Q: What does LDA give for Ti6InSn in P21/m, no. 11 (2 + 2 superlattice)?
A: The mean density of states in a window of roughly ±0.4 eV centred on E_F is 1.167 states/eV per atom.